Computed values

[HSE06] Zr2MoAu [Fm-3m]: softest optical mode frequency at q = 0 (negative if unstable) = 127.0 cm⁻¹
[LDA] Sn2SiSe6 [R-3], using the Sn2GeSe6 cell parameters: softest optical mode frequency at q = 0 (negative if unstable) = 60.92 cm⁻¹